With PBEsol, we obtain for Mg2NiAg [Fm-3m] (using the Mg2PtAg cell parameters) a net spin moment of 0.00 μB/atom. Calculations on NiC2N2S2 [P-1] with LDA+U yield a net spin moment of 0.00 μB/atom. With r2SCAN+SOC, we obtain for Ni2PtMn [P4/mmm] a net spin moment of 1.35 μB/atom. With AM05, we obtain for V3HfCN3 [I4mm] (using the Ti3HfCN3 cell parameters) a net spin moment of 0.09 μB/atom. Calculations on GdCu2In [Fm-3m] with HSE06 yield a net spin moment of 1.78 μB/atom. With r2SCAN+SOC, we obtain for NbCo2Pt [Fm-3m] a net spin moment of 0.90 μB/atom. Calculations on CoO2 [R-3m] with r2SCAN+D3(BJ) yield a net spin moment of 0.33 μB/atom. Calculations on Rh3Si [P4/mmm] with PBEsol yield a net spin moment of 0.22 μB/atom. With PBEsol, we obtain for VIrO4 [Cmmm] (on the lattice of RuIrO4) a net spin moment of 0.11 μB/atom. Calculations on FeIr2Rh [I-4m2] with HISS yield a net spin moment of 1.01 μB/atom. Calculations on BaVNiP2 [I-4m2] with mTASK yield a net spin moment of 0.24 μB/atom. Calculations on α-AuO2F6 (pressure: 3 GPa) with rev-vdW-DF2 yield a net spin moment of 0.11 μB/atom. Calculations on Ca4Pt2FeNiN2 [I4/mmm] with LDA yield a net spin moment of 0.15 μB/atom. Calculations on YCo2SiSb [I4mm] with r2SCAN+SOC yield a net spin moment of 0.30 μB/atom. With HSE06, we obtain for CaCuF6 [R-3] (biaxial ε∥ = -0.8%, (0001) plane) a net spin moment of 0.12 μB/atom. With TM, we obtain for NbNiGe [F-43m] (using the NbNiSn cell parameters) a net spin moment of 0.00 μB/atom.